Calculated properties

compound	space group	functional	result
Co3Cu4	I4mm, #107	PET-OMat-S (machine-learned potential)	G_Hill 62.36 GPa; E_VRH 165.7 GPa; single-crystal elastic constant C11 272.9 GPa; single-crystal elastic constant C12 77.08 GPa; single-crystal elastic constant C13 138.2 GPa; single-crystal elastic constant C33 199.3 GPa
CdHgZn2Te2Se2	Pm, #6	PET-MAD-S 1.6 (machine-learned potential)	G_Hill 18.04 GPa; E_VRH 47.90 GPa; highest Gamma-point phonon wavenumber of the calculated cell 197.8 cm-1; enthalpy of mixing ΔH_mix from the Pm end members CdHgZn2Te4 and CdHgZn2Se4 11.41 meV atom⁻¹; polycrystalline Poisson's ratio ν (Hill average) 0.328; longitudinal wave velocity of the polycrystalline aggregate 3.376 km s⁻¹
Mg3PdIn	C2/m, #12	SevenNet-l3i5 (machine-learned potential)	G_Hill 15.33 GPa; E_VRH 41.25 GPa; polycrystalline Poisson's ratio ν (Hill average) 0.345; longitudinal wave velocity of the polycrystalline aggregate 3.746 km s⁻¹; polycrystalline transverse sound velocity 1.822 km s⁻¹; θ_D from the mean sound velocity 220.4 K
VNi3	P6_3/mmc, #194	MACE-MPA-0 (machine-learned potential)	G_Hill 103.8 GPa; E_VRH 270.4 GPa; single-crystal elastic constant C11 378.7 GPa; single-crystal elastic constant C12 155.9 GPa; single-crystal elastic constant C13 142.6 GPa; single-crystal elastic constant C33 410.0 GPa
KMnSbI6	P312, #149	MACE-MPA-0 (machine-learned potential)	G_Hill 4.66 GPa; E_VRH 12.15 GPa; single-crystal elastic constant C11 24.17 GPa; single-crystal elastic constant C12 11.41 GPa; single-crystal elastic constant C13 6.02 GPa; single-crystal elastic constant C33 9.83 GPa
KRb2SnPbCl8	P-1, #2	MACE-MPA-0 (machine-learned potential)	G_Hill 4.80 GPa; E_VRH 11.72 GPa; highest Gamma-point phonon wavenumber of the calculated cell 203.5 cm-1; polycrystalline Poisson's ratio ν (Hill average) 0.221; longitudinal wave velocity of the polycrystalline aggregate 2.389 km s⁻¹; polycrystalline transverse sound velocity 1.430 km s⁻¹
K3NbSe2Te2	Fmm2, #42	PET-OMat-S (machine-learned potential)	G_Hill 6.85 GPa; E_VRH 17.46 GPa; polycrystalline Poisson's ratio ν (Hill average) 0.275; longitudinal wave velocity of the polycrystalline aggregate 2.538 km s⁻¹; polycrystalline transverse sound velocity 1.414 km s⁻¹; θ_D from the mean sound velocity 139.7 K
CoPd5Cu6Sn4	Fmmm, #69	PET-OMat-S (machine-learned potential)	G_Hill 31.00 GPa; E_VRH 85.83 GPa; highest Gamma-point phonon wavenumber of the calculated cell 209.9 cm-1; enthalpy of mixing ΔH_mix from the Pmmm end members Co3Cu3Sn2 and Pd3Cu3Sn2 16.05 meV atom⁻¹; polycrystalline Poisson's ratio ν (Hill average) 0.385; longitudinal wave velocity of the polycrystalline aggregate 4.085 km s⁻¹